Simulation summary

When the recoil ejection of HfF from the surface of hydroxylated monoclinic HfO2(001), with 7.6 bridging OH per nm², then modified (OH replaced by F: 0.9 per nm²) (E_kick = 17.99 eV away from the surface along its normal, on HfF as a whole incl. bridging ligands, single run, 5 Hf-O and 1 F-Hf anchoring bonds, Hf 1.75 Å below the topmost atom, 1.06 nm² cell, 0 K) is calculated with r2SCAN molecular dynamics (remark: may be off, as the trajectory didn't conserve energy well), the gain in potential energy (at 136.3 fs) is 11.09 eV, the gain in potential energy (at 174.91 fs) is 12.99 eV, the gain in potential energy (at 212.19 fs) is 12.69 eV, the gain in potential energy (at 255.49 fs) is 13.74 eV, the gain in potential energy (at 302.3 fs) is 14.08 eV and the gain in potential energy (at 355.9 fs) is 14.14 eV.

We ran r2SCAN molecular dynamics on one impact of a neutral 5 eV F atom on (2×1)-reconstructed silicon (100) surface with one chlorine atom bonded to each dimer atom (normal incidence aimed 1.91 Å from one Si and 0.14 Å from another, these lying 1.2 Å and 2.5 Å below the top respectively, slab at 0 K, host's highest atom as depth zero with negative values above it) (remark: the total energy wasn't well conserved; one trajectory, not a mean) and found that its gain in potential energy (at 50.4 fs) is -2.31 eV, its gain in potential energy (at 57.8 fs) is -1.78 eV, its gain in potential energy (at 68.1 fs) is 2.20 eV, its gain in potential energy (at 137.7 fs) is 2.96 eV, its gain in potential energy (at 179.2 fs) is 1.41 eV and its gain in potential energy (at 262.7 fs) is 0.57 eV.